Calculated properties

Q: What does HSE06 hybrid DFT give for Al<sub>2</sub>AsB<sub>3</sub>P<sub>4</sub> in R3m (ε<sub>biax</sub> = -3% in the (0001) plane, all other strains zero)?
A: The calculated min. direct gap is 2.200 eV.

Task: estimate the MACE-MPA-0 (machine-learned potential) result for AlCo<sub>3</sub>CuTi in Amm2.
Answer: volume 12.2 A^3/atom

Q: What does HSE06+D3(BJ) give for C<sub>6</sub>H<sub>5</sub>N<sub>3</sub>OS in P2<sub>1</sub> (pressure: 6 GPa)?
A: The calculated min. direct gap is 3.336 eV.

Q: What does r2SCAN meta-GGA give for FK<sub>3</sub>O<sub>4</sub>Se in P-43m?
A: The volume is 18.7 A^3/atom.

Q: What does r2SCAN meta-GGA give for As<sub>3</sub>GaIn<sub>3</sub>Sb in Amm2 (lattice fixed to that of In<sub>3</sub>GaP<sub>3</sub>Sb)?
A: The average nearest-neighbor distance is 2.513 Å and the ⟨d⟩ from the As site to its 4 NNs is 2.557 Å.

Task: estimate the MGGAC result for Mo6IrRh in Pm-3.
Answer: density of electronic states g(E) within roughly 0.2 eV on either side of the Fermi level 1.227 states/eV per atom

Task: estimate the DFT-LDA result for CaMgRb<sub>2</sub>Sb<sub>2</sub> in P-4m2.
Answer: calculated min. direct gap 1.325 eV

Task: estimate the DFT (PBEsol) result for CrMg<sub>2</sub>N<sub>3</sub> in C2/c.
Answer: lowest ω<sub>opt</sub>(Γ) (< 0 if imaginary) -130.1 cm-1

Task: estimate the r2SCAN meta-GGA result for AlLa<sub>2</sub>MnSe<sub>6</sub> in Fm-3m.
Answer: formation energy per atom -1.31 eV per atom

Task: estimate the HSE06 hybrid DFT result for Hf4Sb2AsP in P-3m1.
Answer: formation energy per atom -1.03 eV per atom

Q: What does HSE06 hybrid DFT give for Ca<sub>2</sub>O<sub>6</sub>PSb in Cmcm?
A: The effective mass of electrons is 0.89 mₑ.

Task: estimate the PET-MAD-S 1.6+D3(BJ) (machine-learned potential) result for C<sub>6</sub>H<sub>22</sub>Br<sub>4</sub>N<sub>2</sub>Sn in P-1 (pressure: 4 GPa).
Answer: volume 9.3 A^3/atom